* BaSr$_{2}$Zn intermetallic [P4mm]: PBEsol in-plane ρλ product 21.77 10⁻¹⁶ Ω m², out-of-plane (c-axis) ρλ product 25.18 10⁻¹⁶ Ω m², Poisson's ratio from the Hill-averaged bulk and shear moduli 0.220, polycrystalline longitudinal elastic wave velocity v$_{l}$ 2.884 km s⁻¹, polycrystalline shear wave velocity 1.728 km s⁻¹, Debye temperature from elastic constants 164.7 K
* alpha-Bi$_{2}$O$_{3}$ [P2$_{1}$/c], under biaxial strain of +1.6% in the (001) plane, other dimensions fixed: PBEsol energy relative to the unstrained structure 3.602 meV per atom, average in-plane normal stress (+ tensile, − compressive) 2.076 GPa
* AuSn intermetallic [P$\bar{6}$m2]: HSE06 density of states within about 0.2 eV of the Fermi energy 0.386 states/eV per atom, Fermi velocity averaged over the Fermi surface 12.12 10⁵ m/s
* indium nickel bismuth antimonide In$_{2}$Ni$_{2}$BiSb [P$\bar{4}$m2]: LAK density of states within about 0.4 eV of the Fermi energy 0.386 states/eV per atom
* SrWS4 [I41/a]: DD-RSH-CAM theoretical direct gap E$_{g}$,dir 2.560 eV
* CdZn$_{3}$Se$_{3}$Te [Pmm2]: PET-OMat-S (machine-learned potential) bulk modulus K 49 GPa
* TaPt$_{3}$ intermetallic [Pm$\bar{3}$m]: PBEsol lowest zone-centre optic mode frequency (negative when imaginary) 104.1 cm^-1, λ 0.891, electronic MFP λ$_{e}$ (T = 300 K) 1.684 nm
* KLaZr2O6 [Imm2]: HSE06 theoretical direct gap E$_{g}$,dir 5.355 eV